With r2SCAN+rVV10 with independent particles and G0W0's gap, at long wavelengths, we obtain for BaHfSe3 (Pnma) (gap: G0W0, wavelength: 589, thickness: 500) a static refractive index in the independent-particle approximation of 2.68 and an IPA birefringence Δn(0) in the static limit of 0.166.

With r2SCAN+rVV10 with independent particles and HSE06's gap, at long wavelengths, we obtain for PbZrO3 (R3c) (gap: HSE06, wavelength: 589, thickness: 500) a static refractive index in the independent-particle approximation of 2.32 and an IPA birefringence Δn(0) in the static limit of 0.030. As measured, PbZrO3 (Pbam) has a refractive index of 2.18 (at 589 nm, middle principal value).

With r2SCAN with independent particles and HSE06's gap, at long wavelengths, we obtain for CdC2O4 (cadmium oxalate) (P21/c, monoclinic) (gap: HSE06, wavelength: 589, thickness: 500) a static refractive index in the independent-particle approximation of 1.72 and an IPA birefringence Δn(0) in the static limit of 0.296.

With r2SCAN with independent particles and HSE06's gap, at long wavelengths, we obtain for Cu2La2CaO6 (I4/mmm, tetragonal) (gap: HSE06, wavelength: 589, thickness: 500) a static refractive index in the independent-particle approximation of 2.29 and an IPA birefringence Δn(0) in the static limit of 0.344.